| crystal | symmetry | system | method | remark | result | lab value |
|---|---|---|---|---|---|---|
| In5GaAs6 | Pm | - | MACE-MPA-0+D3(BJ) (machine-learned potential) | - | E_form -0.19 eV/atom | - |
| SnZrSe₄ | No. 12 | 2D sheet, 2-layer slab | LDA | - | cleavage energy 0.23 J/m2 | - |
| ordered AlP₀.₅As₀.₅ | No. 160 | (112̄0) face, slab thickness = 13.8 Å | LDA | doubtful: it includes the strain energy of another functional's geometry | surface energy per unit area 0.98 J/m2 | - |
| Ru₃Cu | No. 221 | (111) face, slab thickness = 4.3 Å | r²SCAN | - | DOS within ~0.2 eV of EF 0.813 states/eV per atom; near-EF spin polarization 16.25 %; highest spin magnetic moment among all atomic sites 0.501 Bohr magnetons | - |
| ZnSnTeSe | No. 160 | - | HSE06 | doubtful: the step to a band edge, which was taken from another method's bands, may not hold here | calculated energy band gap 0.49 eV | - |
| NbTaTiC₃ | No. 156 | (112̄0) face, slab thickness = 7.7 Å | LDA | - | DOS within ~0.2 eV of EF 0.375 states/eV per atom | - |
| InGaAlSb3 | P3m1 | (11-20) surface, 8.9 Å film | LDA | - | electron affinity χ 4.01 eV | - |
| CoCu | P-6m2 | (11-20) surface, 3.7 Å film | PBE | - | DOS within ~0.2 eV of EF 1.030 states/eV per atom; near-EF spin polarization -65.64 %; highest spin magnetic moment among all atomic sites 1.914 Bohr magnetons | - |
| Ni₆Co₃FeMn₂ | No. 25 | - | PBEsol | - | DOS within ~0.4 eV of EF 1.122 states/eV per atom; near-EF spin polarization -17.78 %; highest spin magnetic moment among all atomic sites 3.105 Bohr magnetons | - |
| CoTa₂ | No. 140 | (101) face, slab thickness = 9.7 Å | revPBE | - | DOS within ~0.2 eV of EF 1.074 states/eV per atom | - |
| Ni | - | (101̄0)-oriented film, ≈9-Å-thick layer | PBE | - | net magnetic moment μ 0.66 Bohr magnetons per atom | - |
| Na₂TeO₃ | No. 147 | - | MS2 | doubtful: it includes the strain energy of another functional's geometry | E_form -1.59 eV/atom | Na2TeO3 (P21/c): formation enthalpy -1003 kJ/mol |
| MnNaO₂ | No. 2 | neutral interstitial lithium (Liᵢ), 24 atoms/cell | PBEsol | - | total spin moment per cell 1 Bohr magnetons; highest spin magnetic moment among all atomic sites 3.957 Bohr magnetons | - |
| CaNaHSiO₄ | No. 4 | - | MACE-MPA-0+D3(BJ) (machine-learned potential) | - | E_form -2.67 eV/atom | - |
| Fe | Fm-3m | (110) surface, 3.6 Å film | PW91 | doubtful | WF 4.11 eV | Fe (phase not stated): work function 4.5 eV (single crystal, (110) face, stepped surface) |
| ScSi₂TaO₈ | No. 119 | neutral oxygen vacancy (V_O) (site 2 of 2), 36 atoms/cell | PBE | - | maximum displacement of a host atom from its unrelaxed position 0.224 angstrom | - |
| jadeite (AlNaSi₂O₆) | - | neutral silicon vacancy (V_Si), 40 atoms/cell | RPBE | - | total spin moment per cell 3.998 Bohr magnetons; highest spin magnetic moment among all atomic sites 0.966 Bohr magnetons | - |
| thortveitite-type Mg₂As₂O₇ | - | (110) face, slab thickness = 15.5 Å | PBE | - | mean nearest-neighbour distance 1.764 angstrom; film thickness measured between the outermost atomic centers 14.77 angstrom; minimum interatomic distance 1.685 angstrom | - |
| cubic ScN | - | (001) face, slab thickness = 4.5 Å | PBE+D2 | doubtful: it includes the strain energy of another functional's geometry | surface energy per unit area 1.55 J/m2 | - |
| AuRb | No. 221 | cadmium dopant on a gold site (Cd_Au), 1 out of 16 | r2SCAN+D4 | doubtful | energy of substitution 0.58 eV | - |
| GaBP₂ | No. 156 | (112̄0) face, slab thickness = 5.2 Å | PBEsol | - | ionization energy 5.33 eV | - |
| ZB GaAs | - | - | vdW-DF-cx | - | incompressibility 66 GPa | bulk modulus 75.2 GPa (300 K) |
| Al₃CuAg | No. 156 | neutral copper-on-silver antisite (Cu_Ag), 30 atoms/cell | PBEsol | - | DOS within ~0.4 eV of EF 0.302 states/eV per atom | - |
| NiMnP | No. 62 | - | LDA | - | unit-cell edge length a 5.553 angstrom; b-axis length 3.441 angstrom; c 6.608 angstrom; mass density 7.606 g/cm³; mean nearest-neighbour distance 2.188 angstrom; minimum interatomic distance 2.149 angstrom | - |
| Pb5Se3Te2 | C2/m | (100) surface, 6.5 Å film | PBE | - | ionization energy 4.55 eV | - |
| Pd₄S | No. 114 | neutral palladium-on-sulfur antisite (Pd_S), 40 atoms/cell | PBE | - | DOS within ~0.4 eV of EF 0.698 states/eV per atom | - |
| ordered Cd₀.₅Zn₀.₅O | No. 156 | nitrogen dopant on an oxygen site (N_O) (next to 3 Cd and 1 Zn), 12.5% N-doped, at a (0001) biaxial strain of -2.4% (ordered structure's axes) | PBEsol | doubtful | total spin moment per cell 1.031 Bohr magnetons; highest spin magnetic moment among all atomic sites 0.465 Bohr magnetons | - |
| Ta₂ScLuO₈ | No. 3 | iridium dopant on a tantalum site (Ir_Ta) (site 1 of 2), 1 out of 4 | PBE | - | total spin moment per cell 2 Bohr magnetons; highest spin magnetic moment among all atomic sites 1.084 Bohr magnetons | - |
| PdF₄ | No. 109 | (100) face, slab thickness = 6.6 Å | PBE | doubtful: the gap is so narrow that the bands may be crossed or inverted | calculated Eg^dir 0.185 eV | - |
| rocksalt CsBr | - | neutral bromine vacancy (V_Br), Br-rich case, periodic cell with 32 atoms | SevenNet-l3i5+D3(BJ) (machine-learned potential) | - | formation energy 2.31 eV | - |
| Al5As3Sb2 | Cm | - | PET-MAD-S 1.6 (machine-learned potential) | - | incompressibility 60 GPa | - |
| Ni₂NdSi₂ | No. 139 | - | PBEsol | - | DOS within ~0.2 eV of EF 2.104 states/eV per atom; near-EF spin polarization 60.36 %; highest spin magnetic moment among all atomic sites 2.927 Bohr magnetons | - |